When Ir1 La6 P2 S3 [C2/m, monoclinic] is calculated with r2SCAN+rVV10, the Vzz(Ir) is 17.4 ×10²¹ V/m², the electric field gradient asymmetry η at the iridium nucleus is 0.62, the magnitude of e²qQ/h at the Ir site is 343 MHz and the highest nuclear quadrupole resonance frequency of iridium is 182 MHz.
When Cu2 Ga1 In1 Te4 [I-4, tetragonal] is calculated with r2SCAN+rVV10 and r2SCAN, the h⁺ polaron eff. mass is 0.45 m_e.